Q: What does DFT-HSE06 give for BaAgI2Br in C2?
A: The calculated Eg is 3.90 eV.

Task: estimate the DFT-r2SCAN result for Na₂SrBiF in P4/mmm, #123 (remark: doubtful: two programs disagree under PBEsol).
Answer: directional harmonic mean hole mass ⟨1/mh*⟩⁻¹ 0.264 mₑ

Q: What does HSE12s give for LaGa₂Sb in P4/mmm, #123?
A: The V/N is 24.2 Å3/atom.

Q: What does DFT-r2SCAN give for Ba₂Te₂SeS in P1, #1 (remark: doubtful: the k-mesh, or the interpolation on it, may be too coarse)?
A: The electron effective mass is 0.13 mₑ.

Q: What does DFT-r2SCAN give for ordered Mg₀.₆Zn₀.₄Se in C2/m, #12?
A: The directional harmonic mean hole mass ⟨1/mh*⟩⁻¹ is 0.439 mₑ.

Task: estimate the PET-MAD-S 1.6 (machine-learned potential) result for Ge5SiN8 in R-3m.
Answer: C44 158.3 GPa, isotropic Poisson ratio (VRH) 0.202, empirically estimated Vickers hardness 27.40 GPa, longitudinal sound velocity vl (polycrystalline) 8.828 km s⁻¹, isotropic aggregate VS 5.394 km s⁻¹ and Debye temperature ΘD from the average sound velocity 835.2 K

Q: What does DFT-PBEsol give for SrMg₂InGe in I4mm, #107?
A: The bulk resistivity × MFP, basal plane is 18.59 10⁻¹⁶ Ω m², the ρλ along the c-axis is 42.32 10⁻¹⁶ Ω m², the isotropic Poisson ratio (VRH) is 0.211, the longitudinal sound velocity vl (polycrystalline) is 4.467 km s⁻¹, the isotropic aggregate VS is 2.704 km s⁻¹ and the Debye temperature ΘD from the average sound velocity is 304.2 K.

Task: estimate the DFT-r2SCAN result for zircon-type lanthanum orthovanadate.
Answer: formation energy from the elements -3.33 eV per atom